First-principles data

Compound	Functional	Remark	Result
Ag (001)–Nb-terminated Nb$_2$AlC (0001) interface	r2SCAN+rVV10	-	interface separation energy 3.42 J/m²; interfacial work of adhesion (bounded above by 2γ of the metal) 2.59 J/m²; wetting angle 0 °; interlayer distance at the interface 2.38 Å
tetragonal Pd$_4$Se (001)/D03 LaMg$_3$ (100) interface	r2SCAN+rVV10	-	work of separation per unit area 3.91 J/m²; shortest nearest-neighbour distance across the interface 2.55 Å; ΔΦ (Pd$_4$Se relative to LaMg$_3$) 1.60 eV
R-3m SmSI(0001) on F-43m GaAs(110)	r2SCAN+rVV10	-	work of separation per unit area 0.199 J/m²; shortest nearest-neighbour distance across the interface 3.81 Å; dipole-induced potential shift at the interface -0.196 eV
P63/mmc Mg(0001) on Cmcm SrSn(010)	r2SCAN+rVV10	-	work of separation per unit area 0.748 J/m²; shortest nearest-neighbour distance across the interface 3.12 Å; ΔΦ (Mg relative to SrSn) 1.71 eV
cubic Na$_2$S (110)/tetragonal SnO$_2$ (100) interface	r2SCAN+rVV10	-	work of separation per unit area 1.07 J/m²; shortest nearest-neighbour distance across the interface 2.13 Å; dipole-induced potential shift at the interface -2.85 eV
fcc Cu (111)/cubic Pd$_3$Sn (111) interface, fit 2	r2SCAN+rVV10	-	work of separation per unit area 2.93 J/m²; shortest nearest-neighbour distance across the interface 2.46 Å; ΔΦ (Cu relative to Pd$_3$Sn) 0.342 eV
δ-Ni$_2$Si (101)/orthorhombic SrHfO$_3$ (001) interface	r2SCAN+rVV10	this method failed a lab check: work of separation	work of separation per unit area 1.54 J/m²
orthorhombic PdS$_2$ (001)/cubic NaCl (100) interface	r2SCAN+rVV10	-	work of separation per unit area 0.347 J/m²; shortest nearest-neighbour distance across the interface 2.97 Å; dipole-induced potential shift at the interface 0.250 eV